Computed values

crystal	space group	system	theory	remark	result
Au3TaTe4	P-43m	-	HSE06	-	computed smallest direct gap 1.995 eV
SrMg2In	F-43m	-	PET-OMAD-S (machine-learned potential)	-	longitudinal speed of sound in a polycrystal 3.662 km/s; transverse speed of sound in a polycrystal 1.997 km/s; elastic Debye temperature 223.1 K
Hf2Sn	I4/mcm	-	HSE12+SOC	-	density of states within about 0.2 eV of the Fermi level 0.308 states/eV per atom
TiNbGaAl	Pmmm	-2% biaxial strain in the (100) plane	AM05	-	density of states within about 0.2 eV of the Fermi level 0.559 states/eV per atom; mean Fermi velocity 4.809 10⁵ m/s
CaFeOTe	P21/m	-	PBEsol	-	hole mass (harmonic mean over directions) 1.853 m_e; shear modulus (Hill average) 29.33 GPa; Young's modulus (Hill average) 74.96 GPa; highest zone-centre vibration of the computed cell 532.1 cm⁻¹; Poisson's ratio (Hill average) 0.278; longitudinal speed of sound in a polycrystal 4.304 km/s
SrCaRh2Zn	Imm2	-	r²SCAN	without LO-TO splitting	highest zone-center phonon 217 cm-1
MnFe	P4/mmm	-	LDA	doubtful	energy of mixing from Fe and Mn in the Fm-3m structure -33.07 meV/atom
rhombohedral Bi2Te3	-	+3% uniaxial strain along [11-20], other dimensions held	rev-vdW-DF2	-	lowest optical phonon at the zone centre (negative if imaginary) 37.59 cm⁻¹
CoGe2	C2/m	-	r²SCAN	-	formation energy 0.0 eV/atom
ScRh2Pt	P4/mmm	-	PBEsol	-	resistivity at 300 K 12 μΩ cm
TiNbF6	Fm-3m	-	mTASK	-	largest spin moment on one atom 1.725 μB
InAlSb2	P-4m2	+0.8% biaxial strain in the (001) plane	PET-MAD-S 1.6+D3(BJ) (machine-learned potential)	without LO-TO splitting	highest zone-center phonon 319 cm-1